First-principles data

Calculations on epsilon-FeSi-type NiSi with SCAN yield a density of states within about 0.2 eV of the Fermi level of 0.322 states/eV per atom.